First-principles data

compound  symmetry  theory  result
orthorhombic YInS3  Ama2, orthorhombic  r2SCAN+rVV10  electron effective mass along [100] 0.32 m_e; effective electron mass in the c direction 0.67 m_e; conduction-band effective mass along b 8.1 m_e
tetragonal Ni4Al  I4/m, tetragonal  r²SCAN  magnitude of the Al quadrupole coupling constant 0.746 MHz; Al NQR frequency ν_NQR (highest line) 0.224 MHz